Crystal  Case  Functional  Remark  Result
slab model of the orthorhombic Pca21 HfO₂ (111) surface (free-standing, 6 cation layers)  polar axis c, with 1 × (OH⁻ added on the positive face and H⁺ added on the negative face), doped with 1 Si for Hf per 45 Å² cell, dopants in the outermost cation layer at the polarization's negative face  r²SCAN+rVV10  not checked against measurements; includes a lasting rearrangement of the host  average ECN of Si 4.0; avg. bond length (Si) 1.642 Å; mean Bader charge q_B of silicon 3.20 e; average change in the vectors between bonded atoms far from any dopant 0.00 Å
the reaction MoH2Cp2* → MoH2(Cp)* + (Cp)* on Si-terminated tetragonal MoSi2(112) precovered with 4.8 CH3 per nm²  1.65 nm² cell  harmonic transition-state theory on rev-vdW-DF2  this method missed its lab check on clean surfaces' barriers; the surface itself rearranges; the layer rearranges into a higher form than its reference, and a lower one may exist; DFT didn't follow the whole path; may be too fast, as any rise to the separated fragments isn't counted  log₁₀ of the forward rate constant k_f (s⁻¹) at 200 °C -16.3; log₁₀ of the forward rate constant k_f (s⁻¹) at 300 °C -11.2; log₁₀ of the forward rate constant k_f (s⁻¹) at 400 °C -7.6; decadic logarithm of the reactive sticking coefficient at 300 °C in the absence of blocking by the layer -25.0
the reaction NiCl2* → NiCl* + Cl* on Ni-terminated δ-Ni2Si(100) (axes b < a < c) precovered with 13.4 Si per nm²  1.05 nm² cell  harmonic transition-state theory on RPBE//rev-vdW-DF2  the surface itself rearranges; it may split as it lands; the saddle is mainly another motion than the bond's breaking  log₁₀ of the forward rate constant k_f (s⁻¹) at 200 °C 9.9; log₁₀ of the forward rate constant k_f (s⁻¹) at 300 °C 10.4; log₁₀ of the forward rate constant k_f (s⁻¹) at 400 °C 10.6
amorphous oxide of In and Zn in the atomic ratio 1:1  In atom (bonded to 6 O at 2.11 to 2.30 Å), quenched structure 6, no defects  HSE06 on r²SCAN geometries  such values missed their lab check, which had only other elements; a learned potential made the glass  indium-115 quadrupolar coupling C_Q 209 MHz
interstitial O near the interface of amorphous HfO2 on amorphous In2O3  3.4 Å into the amorphous HfO2 from interface 2, bonded to 3 Hf + 1 O at charge 0, bonded to 3 Hf at charge -2  r2SCAN meta-GGA  one site in one model; one charge is only metastable; the same calculation in HSE06 missed its lab check  0/-1 trap level above the valence band edge of amorphous In₂O₃ 1.72 eV
amorphous oxide of In and Ga in the atomic ratio 2:1  In atom (with a share of the trapped electrons; neighbours O at 2.16, 2.18, 2.25, 2.39 and 2.46 Å; nearest metal In at 2.81 Å; 3.01 Å from the defect) at interstitial H (charge -1; as a hydroxyl; nearest metals Ga at 2.4 Å, In at 2.5 Å, In at 2.6 Å, In at 2.6 Å and In at 2.9 Å)  HSE06 ΔSCF on r²SCAN geometries  not checked against measurements; a learned potential made the glass; it may ionize in a larger cell; metals trap two of the electrons, and in HSE06 such forms are almost never as stable as charge +1; without the cell's charged background, about 0.2 eV higher per unit of positive charge  XPS chemical shift ΔE_b of the In 3d level relative to its mean in the defect-free film -0.42 eV
slab model of the orthorhombic Pca21 ZrO₂ (001) surface (free-standing, 6 cation layers)  polar axis ∥ c, per 1×2 cell of 53 Å²: 2 OH⁻ on the positive face, 2 H⁺ on the negative face, 2 La-for-Zr substitutions, 1 O vacancy, with La in the surface cation layer at the positive end of the polarization  r²SCAN+rVV10  not checked against measurements  mean Δ bond vector, doped vs undoped, cation layer 1 from the positive end of the polarization 0.88 Å; mean Δ bond vector, doped vs undoped, cation layer 2 from the positive end of the polarization 0.25 Å; mean Δ bond vector, doped vs undoped, cation layer 3 from the positive end of the polarization 0.08 Å; mean Δ bond vector, doped vs undoped, cation layer 4 from the positive end of the polarization 0.03 Å; mean Δ bond vector, doped vs undoped, cation layer 5 from the positive end of the polarization 0.02 Å; mean Δ bond vector, doped vs undoped, cation layer 6 from the positive end of the polarization 0.01 Å
H-terminated Si(111)  reaction GaCH3(g) + H* → GaH(CH3)* (insertion in a surface bond) at a surface Si atom, 1.15 nm² supercell  r²SCAN+rVV10  not checked against measurements  adsorption energy of the reactant before it reacts (negative values mean binding) -0.34 eV; E(product) − E(separated reactants) -1.32 eV